Calculated properties

AlAs8In7 [F-43m], element: In
functional: PBEsol, harmonic
root-mean-square displacement of In along one axis at 298 K by PBEsol: 0.118 Å